Calculated properties

[DD-PBE0 on HSE06 geometries] monoclinic hafnium oxide, Sn–Sn defect pair (SnHf–SnHf), charge +1, spin 1/2, about C1 symmetry, nucleus: Hf with 7 O at 2.04 to 2.24 Å, 2.24 Å from the atom with the most spin (remark: the isotropic part lacks core polarization): ¹⁷⁷Hf isotropic hyperfine parameter a_iso = -14.2 MHz, ¹⁷⁷Hf anisotropic hyperfine parameter b (A∥ = a + 2b) = -0.69 MHz